DFT results

Crystal  Symmetry  Case  Functional  Remark  Isotropic ¹³C hyperfine coupling constant [MHz]  Axial component b of the carbon-13 hyperfine tensor (A∥ = a + 2b) [MHz]
4H-SiC  P6₃mc  complex formed by the Si vacancy and the C vacancy, 4H polytype, charge +1, spin 3/2, on the hexagonal site of C and the hexagonal site of Si, about C3v symmetry, nucleus: C with 3 Si at 1.84 to 1.85 Å, with the most spin, mean of 3 alike  r2SCAN on HSE06 geometries  a state with opposed spins is lower; not HSE06's ground state; in a test radical the isotropic part was over 25% off the all-electron value  52.6  21.6